Computed values

## Hf2S [P63/mmc], +2.4% biaxial strain in the (10-10) plane, other dimensions held
GGA-PBEsol results
strain energy Es: 22.44 meV atom⁻¹
mean biaxial stress (tension positive): 7.487 GPa